Calculated properties

Ta5Co in #65, (100) face, 9.1 Å thin film | PBEsol | γ_surf 2.5 J/m²
LiNi2P2 in #139, Al incorporated on the Li sublattice (Al_Li), 1 in every 5 substituted | WC (remark: doubtful: it includes the strain energy of another functional's geometry) | energy of substitution 1.4 eV
In4HgSe3 in #31, (010) face, 8.0 Å thin film | HSE06 (remark: doubtful: it includes the strain energy of another functional's geometry) | γ_surf 0.2 J/m²
Y5Pt2Ag in #140, neutral missing Pt atom (V_Pt), 32 atoms/cell | TASK | density of states within about 0.4 eV of the Fermi energy 0.893 states/eV per atom
IrO2 in P42/mnm, (100) surface, 11.2 Å film | PBEsol | ⟨dNN⟩ 1.951 Å | film thickness t from the outermost nuclear positions 10.89 Å | minimum atomic pair distance r_min 1.939 Å
TaGaOCl4 in P1 | M05 | calculated Eg 3.9 eV
Sc2Ga2GeO8 in #12, neutral missing Sc atom (V_Sc), 26 atoms/cell | TASK | net spin magnetisation per cell 3 Bohr magnetons | maximum local spin moment 0.778 Bohr magnetons
InGa2Al3Sb6 in #6, Tl incorporated on the Ga sublattice (Tl_Ga) (site 1 of 2), 1 in every 8 substituted | HSE06 | calculated maximum gap around the Fermi energy 1.173 eV | calculated gap between the highest occupied and lowest unoccupied levels 1.173 eV
Na2NiO2 in #71, Al incorporated on the Ni sublattice (Al_Ni), -0.5% biaxial strain in the (100) plane (indexed on the ordered cell), 14.3% Al doping | PBEsol | a-axis length 2.863 Å | cell length b 4.542 Å | cell length c 9.367 Å | avg. dopant–NN distance (4 neighbors) 1.824 Å | ΔV/V (per-atom volumes) 0.867 %
LaTaSi3 in #194, (11-20) face, 9.3 Å thin film | r2SCAN+SOC (remark: doubtful: it includes the strain energy of another functional's geometry) | γ_surf 1.7 J/m²
V2MoAu in #129, (001) face, 12.3 Å thin film | HSE03 | calculated Eg 0.0 eV
Ba3Tm2O5Cl2 in #139, Br incorporated on the Cl sublattice (Br_Cl), 1 in every 4 substituted | TM | net spin magnetisation per cell 8 Bohr magnetons | maximum local spin moment 1.878 Bohr magnetons